Simulation summary

crystal  system  functional  remark  result
gas-phase reaction AlH2(acac) → AlH2 + acac  acac: acetylacetonate  RPBE//PBE0-D3(BJ)  not checked against measurements  reaction enthalpy at 298 K 501.9 kJ/mol
gas-phase reaction Sn(OiPr)2 → Sn(OH)(OiPr) + propene  -  ωB97M(2)//PBE0-D3(BJ)  not checked against measurements  reaction enthalpy at 298 K 62.1 kJ/mol
gas-phase reaction ZrBr4 + H2S → ZrBr3(SH) + HBr  -  r2SCAN-D4//PBE0-D3(BJ)  not checked against measurements  reaction enthalpy at 298 K 64.2 kJ/mol
gas-phase reaction SiH3(tBu) → SiH2 + isobutane  -  ωB97M-V//PBE0-D3(BJ)  -  reaction enthalpy at 298 K 213.4 kJ/mol; Gibbs energy of reaction at 298 K and 1 bar 166 kJ/mol; Gibbs energy of reaction at 500 K and 1 bar 134 kJ/mol; Gibbs energy of reaction at 700 K and 1 bar 104 kJ/mol
gas-phase reaction PtO2 → PtO + O  -  r2SCAN+rVV10//PBE0-D3(BJ)  not checked against measurements  reaction enthalpy at 298 K 480.5 kJ/mol
the gas-phase reaction Ge(iBu)Cl3 → GeHCl3 + Me2C=CH2  -  PBE0-D3(BJ)  not checked against measurements  reaction enthalpy at 298 K 131.7 kJ/mol; reaction entropy at 298 K and 1 bar 164 J/(mol K)
gas-phase reaction TeH(NEt2) → TeH2 + EtN=CHMe  -  ωB97M(2)//PBE0-D3(BJ)  not checked against measurements  reaction enthalpy at 298 K 22.0 kJ/mol
the gas-phase reaction SnMe3(OtBu) → SnMe3(OH) + Me2C=CH2  -  ωB97M(2)//PBE0-D3(BJ)  not checked against measurements  reaction enthalpy at 298 K 63.0 kJ/mol
gas-phase silylation Ru(C2H5)Cp(CO)2 + SiH4 → Ru(SiH3)Cp(CO)2 + C2H6  -  PW6B95-D3(BJ)//ωB97X-D3(BJ)  not checked against measurements  reaction enthalpy at 298 K -127.5 kJ/mol
gas-phase reaction SiBr(CH3)3 → Si(CH2)(CH3)2 + HBr  -  ωB97M-V//PBE0-D3(BJ)  not checked against measurements  reaction enthalpy at 298 K 322.8 kJ/mol
the gas-phase reaction Al(iPr-amd)(CH3)2 → Al(CH3CH(CH3)NC(CH2)NCH(CH3)CH3)(CH3) + CH4  iPr-amd: N,N'-diisopropylacetamidinate  RPBE//PBE0-D3(BJ)  not checked against measurements  reaction enthalpy at 298 K 114.0 kJ/mol
gas-phase ligand exchange between Rh(CH₂CHCH₂)(CO)₂ and SiH₂Cl₂ to form RhCl(CO)₂ and SiH₂ClCH₂CHCH₂  -  PW6B95-D3(BJ)//ωB97X-D3(BJ)  not checked against measurements  reaction enthalpy at 298 K 115.1 kJ/mol
gas-phase reaction SiHBr3 → SiBr2 + HBr  -  PBE0-D3(BJ)  not checked against measurements  reaction enthalpy at 298 K 221.9 kJ/mol; reaction entropy at 298 K and 1 bar 155 J/(mol K)
gas-phase reaction Rh(hfac)(cod) + NH3 → Rh(NH2)(cod) + Hhfac  cod: 1,5-cyclooctadiene, hfac: hexafluoroacetylacetonato  ωB97M-V//PBE0-D3(BJ)  not checked against measurements  reaction enthalpy at 298 K 208.1 kJ/mol; Gibbs energy of reaction at 298 K and 1 bar 190 kJ/mol; Gibbs energy of reaction at 500 K and 1 bar 176 kJ/mol; Gibbs energy of reaction at 700 K and 1 bar 162 kJ/mol
gas-phase silylation MoHCp(CO)3 + SiH4 → Mo(SiH3)Cp(CO)3 + H2  -  PBE0-D3(BJ)//ωB97X-D3(BJ)  not checked against measurements  reaction enthalpy at 298 K -34.8 kJ/mol
the gas-phase reaction In(iPr)3 → InH(iPr)2 + propene  -  r2SCAN-D4//PBE0-D3(BJ)  not checked against measurements  reaction enthalpy at 298 K 81.6 kJ/mol
gas-phase reaction SiMe3(NMe2) + H2O → SiMe3(OH) + HNMe2  -  CCSD(T)//PBE0-D3(BJ)  not checked against measurements  reaction enthalpy at 298 K -43.4 kJ/mol
gas-phase protolysis Si(CH3)3(N(CH3)2) + HCOOH → Si(CH3)3(OCHO) + HN(CH3)2  -  PW6B95-D3(BJ)//ωB97X-D3(BJ)  -  reaction enthalpy at 298 K -52.4 kJ/mol
gas-phase reaction NbH5 + H2O → NbH4(OH) + H2  -  ωB97M(2)//PBE0-D3(BJ)  not checked against measurements  reaction enthalpy at 298 K -198.8 kJ/mol
gas-phase reaction SiCl3(CH2CH2CH3) + SiF(OH)(OSiH3)2 → SiCl2(CH2CH2CH3)(OSiF(OSiH3)2) + HCl  second reactant: a molecular model of a silanol beside a fluoride; surface modeled: silica  PBE0-D3(BJ)//ωB97X-D3(BJ)  not checked against measurements  reaction enthalpy at 298 K -37.3 kJ/mol
the gas-phase addition MoO2I2 + NH3 → MoO(NH2)(OH)I2  -  r2SCAN-D4//ωB97X-D3(BJ)  not checked against measurements  reaction enthalpy at 298 K 17.6 kJ/mol
the gas-phase ligand exchange RuF5 + Al(CH3)3 → Ru(CH3)F4 + Al(CH3)2F  -  PBE0-D3(BJ)//ωB97X-D3(BJ)  not checked against measurements  reaction enthalpy at 298 K -287.8 kJ/mol
gas-phase reaction Al(C2H5)2I → Al(C2H5)2 + I  -  rev-vdW-DF2//PBE0-D3(BJ)  not checked against measurements  reaction enthalpy at 298 K 345.1 kJ/mol
gas-phase reaction Nb(OiPr)5 → NbH(OiPr)4 + Me2CO  -  PBE0-D3(BJ)  not checked against measurements  reaction enthalpy at 298 K 172.6 kJ/mol; reaction entropy at 298 K and 1 bar 194 J/(mol K)